Within DFT-r2SCAN, the (11-20) surface of wurtzite HgSe (space group P63mc) is found to have an ionization energy of 5.54 eV. Experimentally, HgSe (F-43m) has an ionisation energy of 5.8 eV (photoelectric threshold).
YScFe2CoIr (space group Cm) (compare: mixture) was studied in DFT-PBEsol, where its volume in PBEsol equals 14.92 Å³ per atom, its formation energy in PBEsol equals -0.397 eV per atom and its largest moment on an atom in PBEsol equals 1.97 μB.
Within DFT-r2SCAN, AuCu2V (space group #194) is found to have a net moment of 0.00 μB/atom.
Within DFT-r2SCAN, W3Re2B4C3 (space group P3m1) is found to have a shear modulus of 298.8 GPa and a Young's modulus of 710 GPa.
Ni3SiO5 (space group #166) was studied in r2SCAN+U, where its density equals 5.20 g/cm³ and its energy above competing phases equals 159 meV/atom.
Within r2SCAN+DMFT at 600 K with U = 5.5 eV, Ga3CrV5N3 (space group #12) (u: 5.5, double counting: following, bands: r2scan, kelvin: 600) is found to have a magnetic ions' share of the states at the poorer edge of the gap by DMFT, taken as 0 if there is no gap or a wide band sets it of 0.00 %.
Within r2SCAN+rVV10, Ru3MgSb3 (space group #10) is found to have a density of 9.21 g/cm³, an energy above competing phases of 91 meV/atom, a cohesive energy of 4.51 eV/atom and a states at Fermi level of 0.26 per eV per atom.
Zn4SiN4 (space group #157) was studied in DFT-r2SCAN, where its volume equals 11.5 Å³/atom.